First-principles data

According to DFT (r2SCAN), Cu2NpGe2 (No. 139) has a color coordinate L* of 76, a CIELAB a* of 0.00, a CIE b* of 2 and a colour coordinate C* (CIELAB) of 2.
According to r2SCAN+U, CoNiO3 (No. 2) has a theoretical lowest direct bandgap of 1.07 eV.
At the r2SCAN+rVV10 level, CrPS4 (No. 12) shows a ΔE_f of -0.62 eV atom⁻¹.
According to DFT (r2SCAN), AcPuPO2 (Cmcm) has a hull distance of 23 meV atom⁻¹, an E_coh per atom of 6.00 eV atom⁻¹, a density ρ of 9.15 g/cm^3 and an energy of formation including the spin-orbit interaction of -2.863 eV atom⁻¹.